Computed values

Compound	Space group	Functional	Result
K3HgPb4	Pmmn	DFT-r2SCAN	states at Fermi level with spin-orbit coupling 0.34 per eV per atom
TaCu3Zn2	P4/mmm	DFT-r2SCAN	states at Fermi level with spin-orbit coupling 0.37 per eV per atom; cohesive energy with spin-orbit coupling 3.74 eV/atom
BaSrBiMgO6	F-43m	DFT-r2SCAN	states at Fermi level with spin-orbit coupling 0.50 per eV per atom
WIr	P4/mmm	DFT-r2SCAN	states at Fermi level with spin-orbit coupling 0.42 per eV per atom; cohesive energy with spin-orbit coupling 7.28 eV/atom